Calculated properties

| Crystal | Case | Method | Remark | ΔE_ads relative to the clean surface (positive = weaker adsorption) [eV] |
|---|---|---|---|---|
| BH3/Rh(211) with 1.7 acac nm⁻² preadsorbed | 1.78 nm² cell, acac: acetylacetonate | rev-vdW-DF2 | this method missed its lab check on clean surfaces; the clean surface's cell may differ in width | 0.03 |
| MoO2Cl(ads) on Mo3Si(110) with Si termination and a precoverage of 17.7 Si/nm² | periodic surface cell of 1.35 square nanometres | r²SCAN+rVV10//rev-vdW-DF2 | the same calculation in rev-vdW-DF2 missed its lab check on clean surfaces; the search may have missed a lower arrangement of the layer; the clean surface was searched harder than the layer | 0.43 |
| SiH2Cl adsorbed on the Ni/Si-terminated (111) surface of NiSi precovered with 1.3 iPr-amd per nm² | 1.54 nm² cell, iPr-amd: N,N'-diisopropylacetamidinate | RPBE//rev-vdW-DF2 | the same calculation in rev-vdW-DF2 missed its lab check on clean surfaces; the clean surface's cell may differ in width | 0.44 |
| atomic H adsorbed on Ru(10-15) precovered with 1.8 dmbd per nm² | 1.69 nm² cell, dmbd: 2,3-dimethylbutadiene | r²SCAN+rVV10//rev-vdW-DF2 | the same calculation in rev-vdW-DF2 missed its lab check on clean surfaces; the clean surface's cell may differ in width | -0.02 |
| Al(CH3)2 adsorbed on Al-terminated RuAl(100) precovered with 1.9 dmbd per nm² | 1.61 nm² cell, dmbd: 2,3-dimethylbutadiene | r²SCAN+rVV10//rev-vdW-DF2 | the same calculation in rev-vdW-DF2 missed its lab check on clean surfaces; the program warned about an electronic state; the clean surface's cell may differ in width | -0.35 |
| HI(ads) on Ir(111) with an initial EtCp coverage of 1.9 per nm² | periodic surface cell of 1.61 square nanometres | rev-vdW-DF2 | this method missed its lab check on clean surfaces; an adsorbed state may be short-lived; the clean surface was searched harder than the layer; the clean surface's cell may differ in width; it binds differently on the clean surface | 0.24 |
| Al(CH3)2Cl adsorbed on the PF3-precovered (3.3 nm⁻²), Al/Co-terminated CoAl(110) surface | periodic surface cell of 0.91 square nanometres | RPBE//rev-vdW-DF2 | the same calculation in rev-vdW-DF2 missed its lab check on clean surfaces; an adsorbate has partly split; an adsorbed state may be short-lived; it may split as it lands | 1.02 |
| Si2H6/Si-terminated NbSi2(10-12) with an F precoverage of 16.3 nm⁻² | periodic surface cell of 1.53 square nanometres | RPBE//rev-vdW-DF2 | the same calculation in rev-vdW-DF2 missed its lab check on clean surfaces; the surface itself rearranges; it may split as it lands; an adsorbed state may be short-lived; the layer has a lower arrangement that the search missed; may include a further rebuilding of the surface; it binds differently on the clean surface | 0.32 |
| IrF6 adsorbed on Si-terminated IrSi(011) (axes b < a < c) precovered with 10.2 H per nm² | 1.57 nm² cell | RPBE//rev-vdW-DF2 | the same calculation in rev-vdW-DF2 missed its lab check on clean surfaces; it may split as it lands | 0.59 |
| Al(C2H5)3/Al-terminated Al3Ta(110) with an F precoverage of 15.1 nm⁻² | periodic surface cell of 1.4 square nanometres | r²SCAN+rVV10//rev-vdW-DF2 | the same calculation in rev-vdW-DF2 missed its lab check on clean surfaces; the surface itself rearranges; an adsorbed state may be short-lived; it may split as it lands; the layer has a lower arrangement that the search missed; the search may have missed a lower arrangement of the layer; may include a further rebuilding of the surface; it binds differently on the clean surface | 0.48 |
| AlCl3/Al-terminated Al3Ti(110) with an F precoverage of 15.0 nm⁻² | periodic surface cell of 1.4 square nanometres | r²SCAN+rVV10//rev-vdW-DF2 | the same calculation in rev-vdW-DF2 missed its lab check on clean surfaces; the surface itself rearranges; the layer rearranges into a lower form than its reference; an adsorbed state may be short-lived; may include a further rebuilding of the surface; it binds differently on the clean surface | 0.91 |
| SiH4 adsorbed on Si-terminated tetragonal MoSi2(112) precovered with 3.6 (Cp) per nm² | periodic surface cell of 1.65 square nanometres | RPBE//rev-vdW-DF2 | the same calculation in rev-vdW-DF2 missed its lab check on clean surfaces; the search may have missed a lower arrangement of the layer; the clean surface's cell may differ in width | 0.08 |
| Si3H8 adsorbed on Si-terminated CoSi2(111) precovered with 3.4 (EtCp) per nm² | periodic surface cell of 1.49 square nanometres | r²SCAN+rVV10//rev-vdW-DF2 | the same calculation in rev-vdW-DF2 missed its lab check on clean surfaces; the layer has a lower arrangement that the search missed; the clean surface's cell may differ in width | 0.06 |
| MoO2(C5H7O2)2 on the Mo(110) surface precovered with 4.6 H per nm² | 1.75 nm² cell, acac: acetylacetonate | RPBE//rev-vdW-DF2 | the same calculation in rev-vdW-DF2 missed its lab check on clean surfaces; an adsorbed state may be short-lived | 0.13 |
| SiH3CH3 adsorbed on silicon-terminated PtSi(011) (lattice axes b < a < c) with a precoverage of 5.1 F per nm² | periodic surface cell of 1.58 square nanometres | rev-vdW-DF2 | this method missed its lab check on clean surfaces; it may split as it lands; it binds differently on the clean surface | -0.10 |
| AlH(CH3) adsorbed on the Al/Ni-terminated (110) surface of NiAl precovered with 1.2 iPr-amd per nm² | 1.64 nm² cell, iPr-amd: N,N'-diisopropylacetamidinate | rev-vdW-DF2 | this method missed its lab check on clean surfaces; the clean surface's cell may differ in width | -0.08 |
| SiH2Cl2 adsorbed on Ru/Si-terminated CsCl-type RuSi(110) precovered with 14.4 Si per nm² | 0.97 nm² cell | RPBE//rev-vdW-DF2 | the same calculation in rev-vdW-DF2 missed its lab check on clean surfaces; an adsorbed state may be short-lived; it may split as it lands; it binds differently on the clean surface | 0.97 |
| SiHI2 adsorbed on Si-terminated C54-TiSi2(111) precovered with 10.3 CH3 per nm² | 1.36 nm² cell | optB88-vdW//rev-vdW-DF2 | the same calculation in rev-vdW-DF2 missed its lab check on clean surfaces; the surface itself rearranges; includes a transfer of charge that depends on the cell, and is probably overstated; the layer has a lower arrangement that the search missed; may include a further rebuilding of the surface; it binds differently on the clean surface | 1.43 |
| SiI3 adsorbed at 13.4 Si nm⁻² precoverage on the Ni-terminated δ-Ni2Si(100) surface (axes b<a<c) | periodic surface cell of 1.05 square nanometres | optB88-vdW//rev-vdW-DF2 | the same calculation in rev-vdW-DF2 missed its lab check on clean surfaces; the surface itself rearranges; an adsorbed state may be short-lived | 1.12 |